At the r²SCAN level, ordered Mg0.75Cd0.25S0.25Se0.25Te0.5 (space group Cm, No. 8) (at 2 GPa) shows a static dielectric constant of 7.5.
At the r2SCAN+D3(BJ)-ATM level, KSrRhH6 (space group F-43m) (+3% biaxial strain in the (110) plane) shows a static dielectric constant of 8.2.
According to PBEsol, KTaO3 (space group Pm-3m) (remark: doubtful: two programs disagree under PBEsol) has a static dielectric constant of 268.6. As measured, KTaO3 (Pm-3m) has a static permittivity of 243 (cubic).
According to r²SCAN, Sr6As3ICl2 (space group C2/m, No. 12) has a static dielectric constant of 14.0.
At the PBEsol level, CdZn5S3Se3 (space group P3m1) (remark: doubtful) shows a static dielectric constant of 9.9.
According to PBEsol, Zn2Cd2STe3 (space group C2) (remark: doubtful) has a static dielectric constant of 11.7.
At the PBEsol level, NaC2S2 (space group C2/m, No. 12) (remark: doubtful) shows a static dielectric constant of 8.3.
At the PBEsol level, Al2NP (space group P-4m2, No. 115) shows a static dielectric constant of 12.1.